Simulation summary

| compound | system | functional | remark | result |
|---|---|---|---|---|
| β-Si3N4(10-10) surface terminated with 4.5 NH2 and 4.5 NH per nm² | band of the Si-N stretch of NH2 bonded to Si (2 modes per cell) at the reacting site before the step N-H* + SiMe3(NMe2) → N-SiMe3* + HNMe2, computational cell 1.3 nm² in area | r2SCAN+rVV10 | such values missed their lab check in r2SCAN+rVV10 | lowest harmonic frequency in the band 810 cm⁻¹; highest harmonic normal-mode frequency within the band 843 cm⁻¹; ω_harm for an E-field along the surface normal 842 cm⁻¹; harmonic IR band position for light polarized parallel to the surface 832 cm⁻¹ |
| β-Ga2O3 | complex of Be at the Ga position and Cl at the O position, charge +1, spin 1/2, on the Ga site with 4 O at a mean 1.84 Å and the O site with 3 Ga at a mean 1.91 Å, about C1 symmetry, nucleus: Ga with 4 O at 1.82 to 1.94 Å, 1.94 Å from the atom with the most spin | PBEsol on HSE06 geometries | the isotropic part lacks core polarization | ⁶⁹Ga isotropic hyperfine coupling -49.8 MHz; axial hyperfine coupling constant b of ⁶⁹Ga (with A∥ = a + 2b) 1.24 MHz |